First-principles data

rev-vdW-DF2 run on zirconium disulfide (P6_3mc), under biaxial strain of -4.5% in the (0001) plane finished: lowest optical phonon frequency at Γ (imaginary shown as negative) = 23.04 cm-1
SevenNet-l3i5 (machine-learned potential) run on CuNa2RbO2 (I4/mmm) finished: lowest optical phonon frequency at Γ (imaginary shown as negative) = -27.62 cm-1
PET-OMAD-S (machine-learned potential) run on GaAg2Ti3 (P4/mmm) finished: lowest optical phonon frequency at Γ (imaginary shown as negative) = 74.80 cm-1
PBEsol run on kesterite-type ZnCu2GeTe4, under biaxial strain of +0.5% in the (110) plane finished: lowest optical phonon frequency at Γ (imaginary shown as negative) = 53.76 cm-1
PBEsol run on GaSbNP (P3m1), lattice fixed to that of GaAlNP finished: lowest optical phonon frequency at Γ (imaginary shown as negative) = -26.47 cm-1
rev-vdW-DF2 run on perovskite potassium tantalate, +1.2% [001]/[110] shear strain finished: lowest optical phonon frequency at Γ (imaginary shown as negative) = 76.57 cm-1
HSE06 run on K2CsF3 (P-3m1) finished: lowest optical phonon frequency at Γ (imaginary shown as negative) = 57.46 cm-1
HISS run on Sr4La2AlInO2 (I4/mmm) finished: lowest optical phonon frequency at Γ (imaginary shown as negative) = -32.55 cm-1
PBEsol run on Mg3Cd4Se2Te5 (R3m) finished: lowest optical phonon frequency at Γ (imaginary shown as negative) = 16.62 cm-1
MACE-MPA-0 (machine-learned potential) run on GaNiBa (P6_3/mmc) finished: lowest optical phonon frequency at Γ (imaginary shown as negative) = 53.25 cm-1
PBEsol run on GaRbPH (P6_3mc), lattice fixed to that of RbAlPH finished: lowest optical phonon frequency at Γ (imaginary shown as negative) = 57.64 cm-1, orientationally averaged electronic relative permittivity ε_r,∞ = 6.631, mean long-wavelength refractive index = 2.575, optical birefringence (extraordinary minus ordinary) = -0.546
MACE-MPA-0 (machine-learned potential) run on MoFeMn2O6 (R3) (remark: doubtful: it relaxed to a cell whose proportions differ from the given one's by over 8%) finished: lowest optical phonon frequency at Γ (imaginary shown as negative) = 99.31 cm-1